Simulation summary

In5P3As2 (R3m), (11-20) surface, 4.3 Å film by PBE => mean nearest-neighbor separation 2.548 Å, geometric slab thickness excluding atomic radii 2.876 Å, shortest nearest-neighbor distance 2.509 Å